Simulation summary

Calculations on HNMe2 adsorbed on bare α-Al2O3(0001) (coverage 0.73 per nm², intact) with r2SCAN+rVV10 yield an adsorption energy (negative if bound) of -2.20 eV.
Calculations on Hf(OEt)4 adsorbed on dried amorphous SiO2, with strained, exposed Si and 1.4 free OH per nm² (coverage 0.34 per nm², intact) with HSE06-D3//r2SCAN+rVV10 (remark: the same calculation in r2SCAN+rVV10 missed its lab check; one small patch, and a learned potential made the glass; counts from the monomer, though the vapour can be largely dimers; the surface is metastable, as it has a lower form; at best metastable, as a reacted form is lower in r2SCAN+rVV10) yield an adsorption energy (negative if bound) of -3.37 eV.
With HSE06-D3//r2SCAN+rVV10, we obtain for (benzene)(1,3-cyclohexadiene)ruthenium adsorbed on Si(100)-(2×1), with one OH and one H on each dimer, and every OH on the same side of the row (coverage 0.85 per nm², intact) (remark: not checked against measurements) an adsorption energy (negative if bound) of -0.85 eV.
Calculations on iPrOH adsorbed on chlorinated monoclinic HfO2(-111), with 2.3 terminal Cl and 6.9 bridging Cl per nm² (coverage 0.76 per nm², intact) with RPBE-D3//r2SCAN+rVV10 (remark: not checked against measurements) yield an adsorption energy (negative if bound) of -0.38 eV.
With r2SCAN+rVV10, we obtain for CO on bare beta-Ga₂O₃(010) (coverage 0.73 per nm², intact) (remark: the surface is metastable, as it has a lower form; a bond of the surface opens) an adsorption energy (negative if bound) of -1.50 eV.
With optB88-vdW//rev-vdW-DF2, we obtain for cyclo[C(CH2CH3)CH2CH2CH2CH] adsorbed on Rh(111) (remark: the same calculation in rev-vdW-DF2 missed its lab check) an adsorption energy E_ads (negative = bound) of -1.43 eV and a formation energy (reference species: CH₄(g), H₂(g)) of 4.45 eV.
With rev-vdW-DF2, we obtain for Ni(PF3)4 adsorbed on Ni-terminated δ-Ni2Si(100) (axes b < a < c) (remark: this method missed its lab check; some starts fell apart, so it may be short-lived) an adsorption energy E_ads (negative = bound) of -0.58 eV and an E_form using solid Ni and HF, PH₃ and H₂ gases as references of -8.09 eV.
With ωB97M-V//r2SCAN+rVV10, we obtain for C₂H₆ adsorbed on a β-Si₃N₄(0001) surface terminated with 6.0 OH nm⁻² and 6.0 NH nm⁻² (coverage 0.67 per nm², intact) (remark: not checked against measurements; the surface is metastable, as it has a lower form) an adsorption energy (negative if bound) of -0.29 eV.
Calculations on CHF₃ adsorbed on the hydroxylated anatase TiO₂ (001) surface (4.7 terminal OH nm⁻²) (coverage 0.78 per nm², intact) with r2SCAN+rVV10 (remark: not checked against measurements; the real surface's reconstruction is left out) yield an adsorption energy (negative if bound) of -0.36 eV.
Calculations on Zn(C₂H₅)₂ adsorbed on the Ni (111) facet with RPBE//rev-vdW-DF2 (remark: the same calculation in rev-vdW-DF2 missed its lab check; some starts fell apart, so it may be short-lived) yield an adsorption energy E_ads (negative = bound) of 0.25 eV and a formation energy with Zn(s), CH₄(g) and H₂(g) as reference states of 4.02 eV.
Calculations on HNMe2 adsorbed on amorphous InGaZnO4 with 6.9 OH per nm² (coverage 0.86 per nm², intact) with RPBE-D3//r2SCAN+rVV10 (remark: not checked against measurements; one small patch, and a learned potential made the glass; the surface is metastable, as it has a lower form) yield an adsorption energy (negative if bound) of -0.99 eV.
Calculations on HexSH adsorbed on bare β-Mo2N(001) (coverage 0.69 per nm², intact) with vdW-DF2 (remark: the same calculation in r2SCAN+rVV10 missed its lab check; the surface is metastable, as it has a lower form; at best metastable, as a reacted form is lower in r2SCAN+rVV10) yield an adsorption energy (negative if bound) of -1.18 eV.
Calculations on PH3 adsorbed on Al-terminated θ-CuAl2(001) with optB88-vdW//rev-vdW-DF2 (remark: the same calculation in rev-vdW-DF2 missed its lab check) yield an adsorption energy E_ads (negative = bound) of -0.53 eV.
Calculations on CH₂ on hydroxylated monoclinic ZrO₂(-111) with 4.5 bridging OH per nm² (coverage 0.75 per nm², intact) with RPBE-D3//r2SCAN+rVV10 (remark: not checked against measurements) yield an adsorption energy (negative if bound) of -2.59 eV.
Calculations on NH₃ on the mono-H-terminated diamond(100)-(2×1) surface, one H per dimer atom (coverage 0.99 per nm², intact) with RPA@PBEsol//r2SCAN+rVV10 (remark: not checked against measurements) yield an adsorption energy (negative if bound) of -0.09 eV.
With RPBE//rev-vdW-DF2, we obtain for Al(CH3CH(CH2)CH3)Cl2 adsorbed on Al/Rh-terminated RhAl(110) (remark: the same calculation in rev-vdW-DF2 missed its lab check) an adsorption energy E_ads (negative = bound) of -0.64 eV and an E_form using solid Al and CH₄, HCl and H₂ gases as references of 0.41 eV.
With rev-vdW-DF2, we obtain for Al(N(CH3)2)(CH3)2 adsorbed on Mo(321) (remark: this method missed its lab check; some starts fell apart, so it may be short-lived) an adsorption energy E_ads (negative = bound) of -3.02 eV and an E_form using solid Al and CH₄, NH₃ and H₂ gases as references of -0.18 eV.
Calculations on CH₃NH₂ adsorbed on the W (110) facet with RPBE//rev-vdW-DF2 (remark: the same calculation in rev-vdW-DF2 missed its lab check) yield an adsorption energy E_ads (negative = bound) of -0.76 eV and a formation energy relative to CH₄(g), NH₃(g) and H₂(g) of 0.40 eV.
Calculations on CH₃C(CH₃)C(CH₃)CH₃ adsorbed on the Ru (10-15) facet with rev-vdW-DF2 (remark: this method missed its lab check) yield an adsorption energy E_ads (negative = bound) of -1.94 eV and a formation energy (reference species: CH₄(g), H₂(g)) of 2.54 eV.
Calculations on CF3I adsorbed on bare Cu(111) (coverage 1.14 per nm², intact) with r2SCAN+rVV10 (remark: this method missed its lab check) yield an adsorption energy (negative if bound) of -0.71 eV.
Calculations on BMe3 adsorbed on TiN(111), with a full layer of NH in the places of the next N (coverage 1.08 per nm², intact) with rev-vdW-DF2 (remark: not checked against measurements; an idealized termination) yield an adsorption energy (negative if bound) of -0.38 eV.
With r2SCAN+rVV10//rev-vdW-DF2, we obtain for SiH2F2 adsorbed on Si-terminated C49-TiSi2(021) (axes a < c < b) (remark: the same calculation in rev-vdW-DF2 missed its lab check; some starts fell apart, so it may be short-lived) an adsorption energy E_ads (negative = bound) of -0.26 eV and a formation energy relative to HF(g), SiH₄(g) and H₂(g) of -2.86 eV.
Calculations on adsorbed SO₂ on bare Co(0001) (coverage 1.19 per nm², intact) with rev-vdW-DF2 (remark: the same calculation in r2SCAN+rVV10 missed its lab check) yield an adsorption energy (negative if bound) of -1.65 eV.
Calculations on Cl adatom on OH/H-terminated Ge(100)-(2×1) (one of each per dimer, all OH on the same side of the row) (coverage 0.78 per nm²) with r2SCAN+rVV10 (remark: not checked against measurements; a self-trapped state could be lower; the gap nearly closes, so it's sensitive to the cell and method) yield an adsorption energy (negative if bound) of -2.07 eV and an adsorption energy per half Cl₂ molecule consumed, free Cl₂ as reference of -0.76 eV.